DFT (r2SCAN) predicts that a freestanding 0.92-nm-thick (111)-oriented thin film of CoSi<sub>2</sub> [Fm-3m] (9 atomic layers, both faces Si-terminated and cut 0.77 Å above the next Co layer) has a density of states at the Fermi level of 0.775 states/(eV atom). r2SCAN-D4/SMD//B3LYP-D4 predicts that the aqueous reaction Si(OH)2(OSiH3)(CH(CH3)2) + HF → SiF(OH)2(CH(CH3)2) + SiH3(OH) (undissociated molecules at 1 mol/L in pure water, no explicit solvent) (remark: checked against only a few measurements; the continuum hydrates HF too weakly) has a reaction free energy at 25 °C of -34.6 kJ mol⁻¹. r2SCAN+rVV10 with its own Born charges and ε∞ gives the perovskite compound SrTiO<sub>3</sub> ((111) film clamped to the lattice of SrRuO3, space group Cc, pseudocubic axes a ≤ b ≤ c, single domain at 0 K and fixed strain) (remark: this method missed its lab check; functionals disagree over twofold along one direction; functionals disagree on whether it's polar; the cell is polar, so this may be a frozen ferroelectric's response; omits the quantum motion that keeps real SrTiO3 non-polar) an a-axis static dielectric constant of 465, a zero-frequency dielectric constant for E ∥ b of 488 and a static k value in the c direction of 488. hybrid DFT (HSE06) gives W on Al's site in Al7BN8 [Cm] (an ordered alloy, on the 4b site with 4 N neighbours at a mean 1.90 Å) a zero-phonon line (ZPL) for hole capture at q = +1 of 2.64 eV, a d<sub>FC</sub> (hole capture, initial charge state +1) of 1.09 eV, an average phonon energy ⟨ħω⟩ for hole trapping at a defect of charge +1 of 75 meV, a lower-bound estimate of the Huang–Rhys parameter S for hole trapping in charge state +1 of 14.5, a classical energy barrier for hole capture by multiphonon emission at charge +1 of 0.55 eV and a luminescence peak if a centre of charge +1 captures a hole radiatively of 1.55 eV. rev-vdW-DF2 predicts that the reaction CH3C(CH2)C(CH3)CH3* → dmbd* + H* on Ru/Si-terminated CsCl-type RuSi(110) (dmbd: 2,3-dimethylbutadiene) has a C-H separation at the saddle point for the dissociating bond of 1.66 Å, an absolute value of the transition-state imaginary frequency, frozen slab of 377 1/cm, a transition-state net Bader charge of the adsorbate of -0.11 e and a ZPE(TS) − ZPE(reactant state) of -0.17 eV. PBE0-D3(BJ)//ωB97X-D3(BJ) gives the dissociative (e,2e) reaction of gas-phase ZnF yielding Zn⁺ and atomic F (remark: not checked against measurements) a reaction threshold energy from thermochemistry at 0 K of 12.19 eV. scalar-relativistic r2SCAN gives the F–As pair (neutral atoms, isolated) (lowest electronic state found) an energy of the HOMO with the atoms 0.15 Å apart of -2.79 eV, an energy of the HOMO with the atoms 0.2 Å apart of -3.24 eV, an energy of the HOMO with the atoms 0.25 Å apart of -3.03 eV, an energy of the HOMO with the atoms 0.3 Å apart of -3.09 eV, an energy of the HOMO with the atoms 0.35 Å apart of -3.58 eV and an energy of the HOMO with the atoms 0.4 Å apart of -4.43 eV. rev-vdW-DF2//r2SCAN+rVV10 gives the reaction O(surface) + Cl2(g) → 2 Cl(surface) + 1/2 O2(g) on initially bare MgO(100) with 5.7 O per nm² removed and 2 Cl put in place of each (1.41 nm² cell) (remark: not checked against measurements; a rebuilt layer, which a real surface needn't reach) a mean energy change of the reaction on going from zero to this coverage of -0.24 eV. ωB97M-V//ωB97X-D3(BJ) predicts that the CBr<sub>2</sub>I + Cl⁺ dissociation channel of the isolated, rearranged CClBr<sub>2</sub>I⁺ ion (remark: not checked against measurements; the ion is at best metastable) has a ΔE<sub>diss</sub>(0 K) of 6.36 eV. RPBE//rev-vdW-DF2 predicts that the reaction AlF2* → AlF* + F* on Al/Ir-terminated IrAl(110) has an activation energy from the adsorbed reactant of 0.93 eV. r2SCAN+rVV10 gives Ca-doped SrTiO<sub>3</sub> perovskite (4 Ca replacing Sr per 8 f.u.) (one quasi-random cell, (001) film at +1% biaxial strain, space group Pm) (remark: not checked against measurements; the perovskite cell's tilts and polarity may come from its cation order; for one orientation of the dopants) a strain energy with respect to the stress-free structure of 8.3 meV per formula unit. r2SCAN+rVV10 gives wurtzite GaN with 8.33% In on the cation sublattice ((0001) film at -1% biaxial strain, one quasi-random Ga44In4N48 cell, single domain) a frozen-ion piezoelectric constant e33 of -0.90 C/m², an e33 (internal-strain contribution) of 1.63 C/m² and an elastic stiffness coefficient C33, clamped-ion contribution of 467 GPa.